Simulation summary

## amorphous SiO2 with 4.1×10¹⁴ OH/cm², reaction O-H* + O-SiI3* → (O)2SiI2* + HI (later ligand exchange; following O-H* + SiI4 → O-SiI3* + HI; the grafted Si is bonded to one O of the surface), 1.45 nm² slab cell
transition-state theory on RPBE//r2SCAN+rVV10 results
remark: r2SCAN+rVV10 missed its lab check on barriers; one patch of a glass that a learned potential made
log10[k(100 °C)/s⁻¹]: -7.3
log10[k(200 °C)/s⁻¹]: -3.3
log10[k(300 °C)/s⁻¹]: -0.7
log10[k(400 °C)/s⁻¹]: 1.1